| crystal | symmetry | system | theory | remark | hole mass (harmonic mean over directions) [m_e] |
|---|---|---|---|---|---|
| C14H4S12 | P-1 | -1% biaxial strain in the (001) plane | rVV10 | doubtful | 1.356 |
| tetragonal tungsten bronze K<sub>2</sub>LaNb<sub>5</sub>O<sub>15</sub> | P4/mbm, #127 | -2.4% biaxial strain in the (001) plane | AM05 | doubtful | 2.472 |